Crystal, Case, Functional, Result
aqueous [Ni(NH3)(H2O)5]³⁺, "octahedral, doublet", B3LYP-D4/C-PCM with no outer waters, O–H distance for the bond involving the most positive hydrogen atom 0.977 angstrom; vibrational ZPE 443.8 kJ/mol; CN_Ni 6
[Ba(C₂H₆O₇P₂)(H₂O)₇] dissolved in water, "tricapped trigonal prismatic, singlet, ligand bound by 2 phosphoryl O, protonated at alcohol O and phosphoryl O ×2; ligand, in any protonation state: 1-hydroxyethane-1,1-diphosphonate", B3LYP-D4/C-PCM with no outer waters, O–H distance for the bond involving the most positive hydrogen atom 0.973 angstrom; vibrational ZPE 712.4 kJ/mol; CN_Ba 9